Simulation summary

1. Ba6In2O [#148]: r2SCAN (remark: the magnetic order is undecided) maximum on-site magnetic moment 0.02 μ_B, μ_0M 0.03 T, magnitude of the spin polarization at the Fermi level 8 %
2. LaEuAlO4 [#107]: r2SCAN maximum on-site magnetic moment 6.61 μ_B, μ_0M 0.00 T, FM stabilisation energy against the most favourable competing order -7 meV per magnetic atom
3. Ag3FeV2O8 [C2/c]: r2SCAN+U maximum on-site magnetic moment 4.00 μ_B, μ_0M 0.00 T, FM stabilisation energy against the most favourable competing order -3 meV per magnetic atom
4. CrFeAs2 [Pnnm]: r2SCAN (remark: the magnetic order is undecided) maximum on-site magnetic moment 2.82 μ_B, μ_0M 1.01 T, magnitude of the spin polarization at the Fermi level 54 %, FM stabilisation energy against the most favourable competing order 4 meV per magnetic atom
5. pyrochlore Ca2Ru2O7: r2SCAN maximum on-site magnetic moment 1.37 μ_B, μ_0M 0.00 T, FM stabilisation energy against the most favourable competing order -134 meV per magnetic atom
6. Pt2MnAl [#139]: r2SCAN maximum on-site magnetic moment 4.02 μ_B, μ_0M 0.00 T, magnitude of the spin polarization at the Fermi level 0.00 %, FM stabilisation energy against the most favourable competing order -4 meV per magnetic atom
7. Li2Ni3F8 [C2/m]: r2SCAN+U (remark: the magnetic order is undecided) maximum on-site magnetic moment 1.75 μ_B, μ_0M 0.48 T, FM stabilisation energy against the most favourable competing order 0.0 meV per magnetic atom
8. PuHg8 [#139]: r2SCAN maximum on-site magnetic moment 5.35 μ_B, μ_0M 0.00 T, magnitude of the spin polarization at the Fermi level 0.00 %, FM stabilisation energy against the most favourable competing order -5 meV per magnetic atom
9. Rh2NbGa [#225]: r2SCAN maximum on-site magnetic moment 0.40 μ_B, μ_0M 0.22 T, magnitude of the spin polarization at the Fermi level 14 %, FM stabilisation energy against the most favourable competing order 7 meV per magnetic atom
10. SrY4Mg5 [P4/mmm]: r2SCAN (remark: the magnetic order is undecided) maximum on-site magnetic moment 0.13 μ_B, μ_0M 0.01 T, magnitude of the spin polarization at the Fermi level 4 %
11. Pd7Cu [#225]: r2SCAN (remark: the magnetic order is undecided) maximum on-site magnetic moment 0.27 μ_B, μ_0M 0.18 T, magnitude of the spin polarization at the Fermi level 25 %, FM stabilisation energy against the most favourable competing order 4 meV per magnetic atom
12. Mn3Zn11 [Immm]: r2SCAN (remark: the magnetic order is undecided) maximum on-site magnetic moment 3.87 μ_B, μ_0M 0.00 T, magnitude of the spin polarization at the Fermi level 0.00 %, FM stabilisation energy against the most favourable competing order -6 meV per magnetic atom
13. Cu6TiO8 [#97]: r2SCAN+U maximum on-site magnetic moment 0.61 μ_B, μ_0M 0.00 T, FM stabilisation energy against the most favourable competing order -58 meV per magnetic atom
14. Na2Mn3O7 [#2]: r2SCAN+U (remark: the magnetic order is undecided) maximum on-site magnetic moment 2.60 μ_B, μ_0M 0.76 T, FM stabilisation energy against the most favourable competing order 0.0 meV per magnetic atom
15. KTi4O8 [#87]: r2SCAN (remark: the magnetic order is undecided) maximum on-site magnetic moment 0.18 μ_B, μ_0M 0.08 T, magnitude of the spin polarization at the Fermi level 100 %, FM stabilisation energy against the most favourable competing order 3 meV per magnetic atom
16. MgCr2V2Se8 [#44]: r2SCAN maximum on-site magnetic moment 2.87 μ_B, μ_0M 0.33 T, FM stabilisation energy against the most favourable competing order 22 meV per magnetic atom